Simulation summary

According to r2SCAN+rVV10, P-3m1 La2O2Se(0001) on Fm-3m GeTe(111) has a work of separation per unit area of 0.748 J/m², a closest atomic contact across the interface of 1.93 Å and an interface dipole barrier of -1.69 eV. At the r2SCAN+rVV10 level, Ibam Ba2ZnAs2(010) on F-43m BP(110) shows a work of separation per unit area of 0.702 J/m², a closest atomic contact across the interface of 3.25 Å and an interface dipole barrier of -2.23 eV. According to r2SCAN+rVV10, RuS2(100) on top of MgIn2S4(100) has a work of separation per unit area of 0.785 J/m², a closest atomic contact across the interface of 2.48 Å and an interface dipole barrier of -0.552 eV. According to r2SCAN+rVV10, Ag(100) on top of ZrSiSe(001) has a work of separation per unit area of 0.918 J/m², a closest atomic contact across the interface of 2.64 Å and a contact potential of -0.611 eV. At the r2SCAN+rVV10 level, Li(100) on top of ScS(100) shows a work of separation per unit area of 0.791 J/m², a closest atomic contact across the interface of 2.26 Å and a contact potential of 0.309 eV. At the r2SCAN+rVV10 level, Ca3Ti2O7(100) on top of HfGeTe4(010) shows a work of separation per unit area of 0.303 J/m², a closest atomic contact across the interface of 2.67 Å and an interface dipole barrier of -0.939 eV. At the r2SCAN+rVV10 level, PtCoO2(0001) on top of AlN(11-20) (remark: this method failed a lab check: work of separation) shows a work of separation per unit area of 4.34 J/m². According to r2SCAN+rVV10, CuAlS2(110) on top of CaF2(110) has a work of separation per unit area of 1.03 J/m², a closest atomic contact across the interface of 1.75 Å and an interface dipole barrier of 2.44 eV. According to r2SCAN+rVV10, SrMg(110) on top of Hf(0001) has a work of separation per unit area of 2.00 J/m², a closest atomic contact across the interface of 3.02 Å and a contact potential of -1.70 eV. According to r2SCAN+rVV10, Ta2Ni(211) on top of Y2BiO2(001) has a work of separation per unit area of 2.88 J/m², a closest atomic contact across the interface of 2.62 Å and a contact potential of -0.243 eV. At the r2SCAN+rVV10 level, BiOCl(001) on top of Ge(100), coincidence cell 3 shows a work of separation per unit area of 0.437 J/m², a closest atomic contact across the interface of 2.53 Å and an interface dipole barrier of 0.378 eV. At the r2SCAN+rVV10 level, Pm-3m FeCo(110) on Fm-3m NbN(100) shows a work of separation per unit area of 2.70 J/m², a closest atomic contact across the interface of 2.22 Å and a contact potential of 1.81 eV. At the r2SCAN+rVV10 level, tetragonal YSi2(001) on top of Al(100) shows a work of separation per unit area of 2.19 J/m², a closest atomic contact across the interface of 2.60 Å and a contact potential of 0.222 eV. At the r2SCAN+rVV10 level, P63/mmc Re(10-10) on I4/mmm Sr2TiO4(001) (remark: this method failed a lab check: work of separation) shows a work of separation per unit area of 1.46 J/m². At the r2SCAN+rVV10 level, I4/mcm Ta2Si(112) on C2/m TaAs2(10-1) shows a work of separation per unit area of 2.71 J/m², a closest atomic contact across the interface of 2.43 Å and a contact potential of -1.21 eV. At the r2SCAN+rVV10 level, the Nb(110)/LiF(001) interface (remark: this method failed a lab check: a work of adhesion's change between two substrates) shows an interface separation energy of 0.350 J/m², a min(W_sep, 2γ_metal) of 0.350 J/m² and an equilibrium wetting angle θeq of 149 degrees. At the r2SCAN+rVV10 level, R-3 ZnPtF6(01-12) on R-3c Al2O3(0001) shows a work of separation per unit area of 0.772 J/m², a closest atomic contact across the interface of 1.72 Å and an interface dipole barrier of 1.36 eV. According to r2SCAN+rVV10, RbHgF3(110) on top of Si(100), coincidence cell 4 has a work of separation per unit area of 2.23 J/m², a closest atomic contact across the interface of 1.63 Å and an interface dipole barrier of 0.646 eV. At the r2SCAN+rVV10 level, PbTe(111) on top of cubic ZrO2(111) shows a work of separation per unit area of 0.290 J/m², a closest atomic contact across the interface of 2.82 Å and an interface dipole barrier of -0.0466 eV. At the r2SCAN+rVV10 level, Pr(0001) on top of PrH2(111) shows a work of separation per unit area of 1.38 J/m², a closest atomic contact across the interface of 2.37 Å and a contact potential of 0.458 eV. At the r2SCAN+rVV10 level, MoP(0001) on top of MnPd(110) shows a work of separation per unit area of 4.09 J/m², a closest atomic contact across the interface of 2.59 Å and a contact potential of -0.00127 eV. At the r2SCAN+rVV10 level, K2HgO2(001) on top of CuGaSe2(110) shows a work of separation per unit area of 0.202 J/m², a closest atomic contact across the interface of 3.06 Å and an interface dipole barrier of -1.05 eV. According to r2SCAN+rVV10, I41md TaAs(001) on P42/nmc ZrO2(001) (remark: this method failed a lab check: work of separation) has a work of separation per unit area of 0.633 J/m². At the r2SCAN+rVV10 level, K(100) on top of Y3TaO7(010), coincidence cell 2 (remark: this method failed a lab check: work of separation) shows a work of separation per unit area of 0.744 J/m².